According to HSE06, Cd2Hg3ZnTe6 [P3m1] (P3m1 configuration, 30% heteroatomic pairs) (remark: doubtful: it includes the strain energy of another functional's geometry) has a ΔE relative to the P3m1 ordered structure (20% unlike pairs) of 0.527 meV per atom.
At the MACE-MPA-0 (machine-learned potential) level, Ge2SbGaTe5 [P3m1] (P3m1 configuration, 30% heteroatomic pairs) (remark: doubtful: it includes the strain energy of another functional's geometry) shows a ΔE relative to the P3m1 ordered structure (20% unlike pairs) of 3.971 meV per atom.
At the SevenNet-0 (machine-learned potential) level, Mg2CdZnTe4 [P3m1] (P3m1 configuration, 40% heteroatomic pairs) shows a ΔE relative to the P3m1 ordered structure (20% unlike pairs) of -0.354 meV per atom.